Calculated properties

With r²SCAN, we obtain for a V<sub>O</sub><sup>0</sup> center in baddeleyite (ZrO<sub>2</sub>) a total magnetic moment difference (cell with one vacancy minus perfect cell) of 0.00 μB.
Calculations on SmFeCo in Imma with r²SCAN (remark: 4f moments left out) yield a maximum atomic magnetic moment μ<sub>max</sub> of 2.70 μB, a volume magnetization μ<sub>0M</sub> of 0.72 T, an absolute spin polarisation at the Fermi level of 54 % and a ferromagnetic stabilization energy relative to the lowest competing magnetic order of 64 meV per magnetic atom.
Calculations on beta-MgMoO<sub>4</sub> with the study of doping limits (r2SCAN, against HSE06's band edges) yield a p-type doping limit above the VBM of 1.27 eV.
With HSE, we obtain for Bi<sub>2</sub>(SeO<sub>3</sub>)<sub>2</sub>(SeO<sub>4</sub>) in C2/c a computed minimum vertical gap between the valence and conduction bands of 5.10 eV.
With r²SCAN, we obtain for Ag<sub>16</sub>Cu<sub>8</sub>AuP<sub>7</sub>Se<sub>32</sub> in P1 an incompressibility of 44 GPa.
Calculations on PSe in Pbcn with r2SCAN+D4 yield a crystallographic density D<sub>x</sub> of 3.78 g/cm3 and an energy relative to competing phases of 74 meV atom⁻¹.
Calculations on the Sb<sub>3</sub>Te<sub>2</sub>(01-18) surface in R-3m with r2SCAN+rVV10 yield a surface energy γ of 0.4 J/m².
With r²SCAN, we obtain for IrZn in P-6m2 a formation energy per atom of -0.2 eV/atom.
Calculations on Bi<sub>2</sub>GeSe<sub>4</sub> in R-3m with r2SCAN+D4 yield a V/N of 27 Å³ per atom.
With HSE, we obtain for Li2HfF6 in P-31m a computed minimum vertical gap between the valence and conduction bands of 10.02 eV.
With HSE, we obtain for Ag<sub>7</sub>TaS<sub>6</sub> in Pc a computed minimum vertical gap between the valence and conduction bands of 1.69 eV and a computed E<sub>gap</sub> with SO coupling of 1.68 eV.
Calculations on the hexagonal antiperovskite Ba<sub>3</sub>SbN(10-10) surface with r2SCAN+rVV10 yield a surface energy γ of 0.6 J/m².
With r²SCAN, we obtain for ZnBeGe<sub>2</sub>N<sub>4</sub> in I-4 a V/N of 10 Å³ per atom.
Calculations on an Ag<sub>i</sub> center in orthorhombic ZnTa<sub>2</sub>O<sub>6</sub> with the study of a defect (r2SCAN, against HSE06's band edges) yield a defect formation energy (DFE) with E<sub>F</sub> at the center of the band gap, under defect-favoring growth conditions of 2.56 eV and a midgap interstitial formation energy E<sub>form</sub> relative to the elemental phase of 2.56 eV.
Calculations on CaLaMgSbO<sub>6</sub> in Pc with HSE yield a V/N of 12 Å³ per atom.
With HSE, we obtain for GdAgTe<sub>2</sub> in P-42<sub>1</sub>m a computed minimum vertical gap between the valence and conduction bands of 1.50 eV.